Computed values

| Crystal | System | Functional | Remark | Log10 of the Eyring rate per bond in s⁻¹ (80 °C, 1 mol/L of etchant) |
|---|---|---|---|---|
| SiF3-SiF3 silicon cluster model with its Si-Si bond oxidized by HO2⁻ in aqueous solution | extra explicit H2O: 3, etchant: 1 mol/L, reaction type: multistep oxidation | r2SCAN-D4/SMD//B3LYP-D4 | this method missed its lab check; the change with temperature is unreliable | 8.7 |